Computed values

Within DFT (r2SCAN), ScMn2GeC (Cmcm) is found to have an elastic constant (C11) of 144 GPa, an elastic constant (C12) of 80.3 GPa, an elastic constant (C13) of 79.7 GPa, an elastic constant (C22) of 136 GPa, an elastic constant (C23) of 61.4 GPa and an elastic constant (C33) of 273 GPa.